Calculated properties

orthorhombic VRh (space group Pmma, no. 51), constrained to the NbRh lattice | HSE06 | magnetic moment 1.06 μB/atom
cubic MnIrCoPb (space group F-43m, no. 216) | HSE06 | magnetic moment 1.42 μB/atom
cubic MnTaMoIr (space group P-43m, no. 215) | r²SCAN (remark: doubtful) | magnetic moment 0.78 μB/atom
tetragonal FePt2Ni (space group P4/mmm, no. 123), biaxial ε∥ = +0.75%, (001) plane | HISS | magnetic moment 1.43 μB/atom
tetragonal Pb4MnSe2Te3 (space group I4mm, no. 107), +2.4% equibiaxial strain in (001), other strain components zero | r2SCAN+rVV10 (remark: not the ground state) | magnetic moment 0.50 μB/atom
Zn4MnSe4Te (space group I-4) | HSE06 | magnetic moment 0.50 μB/atom
NiAg (space group Pmma), spins alternating (100) planes | optB88-vdW | magnetic moment 0.00 μB/atom
cubic MoO2 (space group Pa-3, no. 205), [001]–[110] shear strain: +2.4% | r²SCAN | magnetic moment 0.67 μB/atom